Calculated properties

wurtzite AlN [P63mc], Sr on Al's site, charge +2, spin 3/2, about Cs symmetry, nucleus: Al with 4 N at 1.84 to 1.91 Å, 1.91 Å from the atom with the most spin, mean of 4 alike; PBEsol on HSE06 geometries (remark: the ground state is unsure; the sign means little, as η is near 1); ²⁷Al quadrupolar coupling constant -5.68 MHz